* gas-phase dissociative ionization e⁻ + ZnEt(OSiMe3) → Zn(OSiMe3) + C2H5⁺ + 2 e⁻: r2SCAN-D4//ωB97X-D3(BJ) (remark: not checked against measurements) 0 K thermochemical limit for the reaction 11.07 eV
* gas-phase ion-pair formation e⁻ + HfH(iPr)3 → HfH(iPr)2⁺ (rearranged) + iPr⁻ + e⁻: PBE0-D3(BJ)//ωB97X-D3(BJ) (remark: not checked against measurements) 0 K thermochemical limit for the reaction 8.76 eV
* gas-phase ion-pair formation e⁻ + MoO(OMe) → MoO⁻ + OCH3⁺ (rearranged) + e⁻: r2SCAN-D4//ωB97X-D3(BJ) (remark: not checked against measurements; a ground state's spin is unsure) 0 K thermochemical limit for the reaction 10.92 eV
* gas-phase ion-pair formation e⁻ + phenol → Ph⁺ + OH⁻ + e⁻: ωB97M-V//ωB97X-D3(BJ) (remark: not checked against measurements) 0 K thermochemical limit for the reaction 11.16 eV
* the gas-phase ion-pair formation e⁻ + WOS → WS⁺ + O⁻ + e⁻: ωB97M-V//ωB97X-D3(BJ) (remark: not checked against measurements; a ground state's spin is unsure; spin-contaminated) 0 K thermochemical limit for the reaction 13.01 eV
* gas-phase dissociative electron attachment e⁻ + SnMeCl3 → SnMeCl2 + Cl⁻: r2SCAN-D4//ωB97X-D3(BJ) (remark: not checked against measurements) 0 K thermochemical limit for the reaction 0.13 eV
* gas-phase dissociative ionization e⁻ + SiMe2(NHMe) → SiMe2⁺ + NHMe + 2 e⁻: B2GP-PLYP-D3(BJ)//ωB97X-D3(BJ) (remark: not checked against measurements) 0 K thermochemical limit for the reaction 10.84 eV
* gas-phase dissociative electron attachment e⁻ + MoO2(OMe)2 → MoO(OMe)2⁻ + O: ωB97M-V//ωB97X-D3(BJ) (remark: not checked against measurements) 0 K thermochemical limit for the reaction 5.25 eV
* HCHO + H⁺ + 2e⁻ channel in the electron ionization of gas-phase CH$_2$OH, parent molecule: hydroxymethyl radical: PBE0-D3(BJ)//ωB97X-D3(BJ) (remark: not checked against measurements) 0 K thermochemical limit for the reaction 14.99 eV
* gas-phase dissociative electron attachment e⁻ + HfCp2H2 → HfCp2H + H⁻: r2SCAN-D4//ωB97X-D3(BJ) (remark: not checked against measurements) 0 K thermochemical limit for the reaction 2.37 eV
* the gas-phase ion-pair formation e⁻ + SiH3(vinyl) → SiH3⁻ + C2H3⁺ + e⁻: CCSD(T)//ωB97X-D3(BJ) (remark: not checked against measurements) 0 K thermochemical limit for the reaction 11.32 eV
* dissociation of an isolated RuI$_2$(CO)$_3$ molecule into RuI(CO)$_3$ and I⁻ upon capture of a free electron: PBE0-D3(BJ)//ωB97X-D3(BJ) (remark: not checked against measurements) 0 K thermochemical limit for the reaction -0.95 eV
* the gas-phase dissociative electron attachment e⁻ + BCl(OEt) → BCl⁻ + OEt: r2SCAN-D4//ωB97X-D3(BJ) (remark: not checked against measurements; a structure keeps a stray imaginary mode) 0 K thermochemical limit for the reaction 4.12 eV
* gas-phase ion-pair formation e⁻ + Ta(NtBu)(NMe2) → Ta(NtBu)⁺ + NMe2⁻ + e⁻: PBE0-D3(BJ)//ωB97X-D3(BJ) (remark: not checked against measurements; a ground state's spin is unsure) 0 K thermochemical limit for the reaction 10.03 eV
* electron-impact fragmentation of Re(OH)$_2$ gas into the positive ion Re(OH)⁺ and the negative ion OH⁻: CCSD(T)//ωB97X-D3(BJ) (remark: not checked against measurements; includes a large, rough spin-orbit shift; a ground state's spin is unsure) 0 K thermochemical limit for the reaction 10.50 eV
* gas-phase dissociative ionization e⁻ + SnH3Et → SnH2Et⁺ + H + 2 e⁻: CCSD(T)//ωB97X-D3(BJ) (remark: not checked against measurements) 0 K thermochemical limit for the reaction 10.25 eV